* MgCd3Ti4N8 in P1: PET-OMat-S+D3(BJ) (machine-learned potential) shear modulus (Hill average) 46.50 GPa, Young's modulus (Hill average) 125.9 GPa, highest zone-centre vibration of the computed cell 783.0 cm⁻¹, Poisson's ratio (Hill average) 0.353, longitudinal speed of sound in a polycrystal 6.335 km/s, transverse speed of sound in a polycrystal 3.015 km/s
* ordered Sc2Hf1.5Zr1.5Co2 in P-1: PET-OMat-S (machine-learned potential) shear modulus (Hill average) 32.42 GPa, Young's modulus (Hill average) 86.67 GPa, highest zone-centre vibration of the computed cell 200.9 cm⁻¹, energy of mixing from Sc2Zr3Co2 and Sc2Hf3Co2 in the C2/m structure 1.271 meV/atom, Poisson's ratio (Hill average) 0.337, longitudinal speed of sound in a polycrystal 4.198 km/s
* K2PdF3Br in Amm2: DFT (PBEsol) shear modulus (Hill average) 10.15 GPa, Young's modulus (Hill average) 26.32 GPa, Poisson's ratio (Hill average) 0.297, longitudinal speed of sound in a polycrystal 3.035 km/s, transverse speed of sound in a polycrystal 1.631 km/s
* W-Au-Zn-Pd compound W2Au10Zn3Pd in Amm2: MACE-MPA-0 (machine-learned potential) shear modulus (Hill average) 23.94 GPa, Young's modulus (Hill average) 67.78 GPa, highest zone-centre vibration of the computed cell 162.2 cm⁻¹, energy of mixing from WAu5Pd2 and WAu5Zn2 in the Fmmm structure -15.48 meV/atom, Poisson's ratio (Hill average) 0.416, longitudinal speed of sound in a polycrystal 3.205 km/s
* cadmium indium tin arsenide CdIn2SnAs4 in I-42m: DFT (r2SCAN) shear modulus (Hill average) 27.16 GPa, Young's modulus (Hill average) 70.21 GPa, elastic constant C11 80.12 GPa, elastic constant C12 44.47 GPa, elastic constant C13 44.84 GPa, elastic constant C33 78.90 GPa
* Ag4CuNiAl2Te8 in C2: PET-OMat-S (machine-learned potential) shear modulus (Hill average) 5.85 GPa, Young's modulus (Hill average) 16.82 GPa, highest zone-centre vibration of the computed cell 287.0 cm⁻¹, energy of mixing from Ag2CuAlTe4 and Ag2NiAlTe4 in the I-4 structure -1.798 meV/atom, Poisson's ratio (Hill average) 0.437, longitudinal speed of sound in a polycrystal 3.033 km/s
* ordered Hg0.4Zn0.6Se0.2S0.6Te0.2 in Pm: PET-OMAD-S (machine-learned potential) shear modulus (Hill average) 20.35 GPa, Young's modulus (Hill average) 54.70 GPa, highest zone-centre vibration of the computed cell 318.1 cm⁻¹, energy of mixing from Hg2Zn3Se4Te and Hg2Zn3S4Te in the R3m structure -1.197 meV/atom, Poisson's ratio (Hill average) 0.344, longitudinal speed of sound in a polycrystal 3.699 km/s
* La4Ni6Pt2SiGe7 in I-42m: SevenNet-0 (machine-learned potential) shear modulus (Hill average) 28.61 GPa, Young's modulus (Hill average) 79.38 GPa, highest zone-centre vibration of the computed cell 292.6 cm⁻¹, energy of mixing from La2Ni3PtGe4 and La2Ni3PtSi4 in the P-4m2 structure 3.812 meV/atom, Poisson's ratio (Hill average) 0.387, longitudinal speed of sound in a polycrystal 4.258 km/s
* SrPtIn in P213: PET-OMat-S (machine-learned potential) shear modulus (Hill average) 12.50 GPa, Young's modulus (Hill average) 34.43 GPa, elastic constant C11 63.67 GPa, elastic constant C12 38.20 GPa, elastic constant C44 12.35 GPa, Poisson's ratio (Hill average) 0.377
* La-Ga-Sn compound La6GaSn2 in P-62m: PET-OMAD-S (machine-learned potential) shear modulus (Hill average) 8.67 GPa, Young's modulus (Hill average) 24.52 GPa, elastic constant C11 52.79 GPa, elastic constant C12 44.99 GPa, elastic constant C13 41.16 GPa, elastic constant C33 74.53 GPa
* europium ruthenium silicide EuRu2Si2 in I4/mmm: SevenNet-l3i5 (machine-learned potential) shear modulus (Hill average) 58.57 GPa, Young's modulus (Hill average) 151.6 GPa, elastic constant C11 226.0 GPa, elastic constant C12 97.16 GPa, elastic constant C13 76.47 GPa, elastic constant C33 170.6 GPa
* Nb8BC3 in C2/m: MACE-MPA-0 (machine-learned potential) shear modulus (Hill average) 77.32 GPa, Young's modulus (Hill average) 209.2 GPa, highest zone-centre vibration of the computed cell 572.2 cm⁻¹, energy of mixing from Nb2C and Nb2B in the Pnnm structure -2.540 meV/atom, Poisson's ratio (Hill average) 0.353, longitudinal speed of sound in a polycrystal 6.644 km/s
* Ti2V2ZnAlC2 in Imm2: MACE-MPA-0 (machine-learned potential) shear modulus (Hill average) 81.66 GPa, Young's modulus (Hill average) 208.2 GPa, highest zone-centre vibration of the computed cell 600.2 cm⁻¹, energy of mixing from V4ZnAlC2 and Ti4ZnAlC2 in the P-6m2 structure 15.15 meV/atom, Poisson's ratio (Hill average) 0.275, longitudinal speed of sound in a polycrystal 7.235 km/s
* Ir3Co2 in R-3m: PET-OMat-S (machine-learned potential) shear modulus (Hill average) 159.1 GPa, Young's modulus (Hill average) 392.2 GPa, elastic constant C11 502.7 GPa, elastic constant C12 134.2 GPa, elastic constant C13 115.3 GPa, elastic constant C33 467.7 GPa
* Mg-La-Pt-Cu compound Mg4La2PtCu in Amm2: PET-OMat-S (machine-learned potential) shear modulus (Hill average) 25.04 GPa, Young's modulus (Hill average) 64.85 GPa, Poisson's ratio (Hill average) 0.295, longitudinal speed of sound in a polycrystal 3.922 km/s, transverse speed of sound in a polycrystal 2.116 km/s, elastic Debye temperature 245.4 K
* Hf2Fe2Ir4Co3NiGa4 in Fmm2: MACE-MPA-0 (machine-learned potential) shear modulus (Hill average) 61.59 GPa, Young's modulus (Hill average) 167.8 GPa, highest zone-centre vibration of the computed cell 233.3 cm⁻¹, energy of mixing from HfFeIr2Co2Ga2 and HfFeIr2Ni2Ga2 in the P-4m2 structure 3.031 meV/atom, Poisson's ratio (Hill average) 0.363, longitudinal speed of sound in a polycrystal 4.694 km/s
* Ru-Co-Cu compound RuCo3Cu in R3m: PET-OMat-S (machine-learned potential) shear modulus (Hill average) 91.94 GPa, Young's modulus (Hill average) 237.2 GPa, elastic constant C11 355.6 GPa, elastic constant C12 136.3 GPa, elastic constant C13 95.97 GPa, elastic constant C33 333.2 GPa
* rubidium palladium hydride Rb2PdH4 in I4/mmm: DFT (r2SCAN) shear modulus (Hill average) 6.69 GPa, Young's modulus (Hill average) 17.38 GPa, elastic constant C11 21.20 GPa, elastic constant C12 9.63 GPa, elastic constant C13 9.98 GPa, elastic constant C33 29.00 GPa
* Li4CuNBr2 in Immm: PET-OMAD-S (machine-learned potential) shear modulus (Hill average) 20.34 GPa, Young's modulus (Hill average) 51.75 GPa, Poisson's ratio (Hill average) 0.272, longitudinal speed of sound in a polycrystal 4.474 km/s, transverse speed of sound in a polycrystal 2.504 km/s, elastic Debye temperature 323.0 K
* ordered Al0.75Ga0.25BiS2 in P-1: MACE-MPA-0 (machine-learned potential) shear modulus (Hill average) 25.34 GPa, Young's modulus (Hill average) 68.48 GPa, highest zone-centre vibration of the computed cell 365.5 cm⁻¹, energy of mixing from AlBiS2 and GaBiS2 in the C2/c structure -1.937 meV/atom, Poisson's ratio (Hill average) 0.351, longitudinal speed of sound in a polycrystal 4.407 km/s
* TaMoReS6 in Cm: PET-OMAD-S+D3(BJ) (machine-learned potential) shear modulus (Hill average) 45.97 GPa, Young's modulus (Hill average) 114.0 GPa, Poisson's ratio (Hill average) 0.240
* VMo8 in I4/mmm: SevenNet-0 (machine-learned potential) shear modulus (Hill average) 15.21 GPa, Young's modulus (Hill average) 44.70 GPa, elastic constant C11 312.9 GPa, elastic constant C12 212.0 GPa, elastic constant C13 210.9 GPa, elastic constant C33 314.4 GPa
* Co-Cu-Al compound CoCu3Al4 in P4/mmm: MACE-MPA-0 (machine-learned potential) shear modulus (Hill average) 45.75 GPa, Young's modulus (Hill average) 123.4 GPa, elastic constant C11 178.9 GPa, elastic constant C12 122.3 GPa, elastic constant C13 123.7 GPa, elastic constant C33 140.6 GPa
* Ru-Fe-Ir compound RuFeIr4 in Pmmm: MACE-MPA-0 (machine-learned potential) shear modulus (Hill average) 197.4 GPa, Young's modulus (Hill average) 498.1 GPa, Poisson's ratio (Hill average) 0.262, longitudinal speed of sound in a polycrystal 5.787 km/s, transverse speed of sound in a polycrystal 3.288 km/s, elastic Debye temperature 451.2 K
* TiV3 in Cmcm: MEAM (force field) (remark: doubtful: it relaxed to a cell whose proportions differ from the given one's by over 8%) shear modulus (Hill average) 85.75 GPa, Young's modulus (Hill average) 215.2 GPa, Poisson's ratio (Hill average) 0.255, longitudinal speed of sound in a polycrystal 6.819 km/s, transverse speed of sound in a polycrystal 3.910 km/s, elastic Debye temperature 526.1 K
* TlAsTe2 in R3m: DFT (PBEsol) shear modulus (Hill average) 19.99 GPa, Young's modulus (Hill average) 51.24 GPa, elastic constant C11 64.41 GPa, elastic constant C12 25.18 GPa, elastic constant C13 27.93 GPa, elastic constant C33 61.28 GPa
* In2Al5P3Sb4 in R3m: DFT (PBEsol) shear modulus (Hill average) 28.79 GPa, Young's modulus (Hill average) 74.22 GPa, elastic constant C11 100.2 GPa, elastic constant C12 40.01 GPa, elastic constant C13 32.81 GPa
* Ga2B3P5 in Cm: PET-OMat-S (machine-learned potential) shear modulus (Hill average) 83.38 GPa, Young's modulus (Hill average) 201.3 GPa, highest zone-centre vibration of the computed cell 708.9 cm⁻¹, Poisson's ratio (Hill average) 0.207, Vickers hardness (empirical estimate) 12.59 GPa, longitudinal speed of sound in a polycrystal 7.880 km/s
* ordered ScMnSi0.5Ge0.5 in Pmn21: MACE-MPA-0 (machine-learned potential) (remark: not the ground state) shear modulus (Hill average) 54.12 GPa, Young's modulus (Hill average) 134.8 GPa, highest zone-centre vibration of the computed cell 323.0 cm⁻¹, energy of mixing from ScMnSi and ScMnGe in the Pnma structure 1.239 meV/atom, Poisson's ratio (Hill average) 0.245, longitudinal speed of sound in a polycrystal 5.602 km/s
* Ta-Ti-Fe compound TaTi5Fe2 in P-4m2: EAM (force field) shear modulus (Hill average) 43.58 GPa, Young's modulus (Hill average) 118.0 GPa, highest zone-centre vibration of the computed cell 455.4 cm⁻¹, Poisson's ratio (Hill average) 0.354, longitudinal speed of sound in a polycrystal 5.342 km/s, transverse speed of sound in a polycrystal 2.537 km/s
* Pt3Ni7 in Pmm2: PET-OMat-S (machine-learned potential) shear modulus (Hill average) 79.75 GPa, Young's modulus (Hill average) 212.3 GPa, Poisson's ratio (Hill average) 0.331, longitudinal speed of sound in a polycrystal 4.868 km/s, transverse speed of sound in a polycrystal 2.444 km/s, elastic Debye temperature 352.7 K
* Lu2S2Te in Immm: PET-OMat-S (machine-learned potential) shear modulus (Hill average) 26.23 GPa, Young's modulus (Hill average) 66.85 GPa, Poisson's ratio (Hill average) 0.274, longitudinal speed of sound in a polycrystal 3.652 km/s, transverse speed of sound in a polycrystal 2.036 km/s, elastic Debye temperature 221.2 K